Calculated properties

ωB97M-V/SMD//B3LYP-D4 with no outer waters gives the aqueous [Zn(C4H4NO2)(H2O)5]⁺ ion (octahedral, singlet, ligand bound by 1 amide N; ligand, in any protonation state: succinimidate) a Wiberg bond order from Zn to the ligand's amide N of 0.18, a smallest Wiberg bond order among the Zn–OH2 bonds of 0.09 and a max. WBI(Zn–OH2) of 0.11.